Sb₄SSe₂Te₃, bromine replacing selenium (6-fold site) in a sheet, 1/4 substitution | DFT-PBE (remark: doubtful) | workfunction: 4.23 eV
TiCu(11-20) surface [P-6m2], thickness t = 8.1 Å | DFT-PBE | workfunction: 3.18 eV
delta′-Ti₂N(001) surface, thickness t = 4.4 Å | DFT-PBEsol | workfunction: 3.37 eV
TaNbSb₂(010) surface [Imm2], thickness t = 9.3 Å | DFT-HSE06 | workfunction: 4.85 eV